crystal & space group & system & functional & remark & result \\
\hline
CrMoN$_{2}$ & P3m1 & -1% biaxial strain in the (0001) plane & GGA-PBEsol & - & volume 8.7 Å³/atom \\
Ag$_{3}$Ga & Pm$\bar{3}$m & - & GGA-PBEsol & - & density 9.969 g/cm³; mean distance to the nearest neighbour 2.851 Å; lattice constant a 4.031 Å; mean distance from the Ag site to its 12 nearest neighbours 2.851 Å \\
magnesium tantalate & P4$_{2}$/mnm & -1.6% uniaxial strain along [001] & SevenNet-0 (machine-learned potential) & - & energy relative to the unstrained cell 2.477 meV/atom; uniaxial stress, positive in tension -4.240 GPa \\
Al$_{8}$C$_{3}$Si$_{3}$ & Cm & - & RPBE & doubtful: it includes the strain energy of another functional's geometry & formation energy 0.18 eV/atom \\
ordered Sc$_{0.8}$In$_{0.2}$N & Immm & +2.4% uniaxial strain along [001] & PBE0 & - & computed band gap 2.25 eV \\
Hf$_{2}$ZrTiO$_{8}$ & P$\bar{4}$2m & +1.6% uniaxial strain along [100] & MACE-MPA-0+D3(BJ) (machine-learned potential) & - & volume 10.9 Å³/atom \\
AgTl & P4/mmm & on the lattice of AgCd & DFT-LDA & - & bulk modulus 163 GPa \\
CaCr$_{2}$PAs & P3m1 & at 4 GPa & PET-OMat-S (machine-learned potential) & - & volume 17.1 Å³/atom \\